Simulation summary

compound	symmetry	method	remark	wavenumber of the most intense infrared band calculated with HSE06 [cm⁻¹]
AlInZnS₄	No. 82	HSE06	with a line 94% as strong at 314 cm⁻¹	449
SnZrO₃	No. 148	HSE06+D3	with a line 81% as strong at 260 cm⁻¹	410
NiAg₂GeO₄	No. 10	HSE06	with a line 98% as strong at 581 cm⁻¹	369
Co₃BiLi₂O₈	No. 166	HSE06	with a line 87% as strong at 479 cm⁻¹	638
cadmium(II) selenide (CdSe)	No. 154	HSE06+D3	with a line 84% as strong at 140 cm⁻¹	158
Ti₂Fe₄O₉	No. 9	HSE06	with a line 94% as strong at 412 cm⁻¹	275
NaLuCu6O8	Pm-3	HSE06	with a line 95% as strong at 395 cm⁻¹	525
Ni2Mn3O8	Pmn21	HSE06	with a line 100% as strong at 481 cm⁻¹	466
MgRu2O6	P42/mnm	HSE06	with a line 100% as strong at 438 cm⁻¹	582
MnSr₂SbO₆	No. 87	HSE06	with a line 81% as strong at 304 cm⁻¹	640
orthorhombic yttrium orthochromite	-	HSE06	with a line 96% as strong at 470 cm⁻¹	412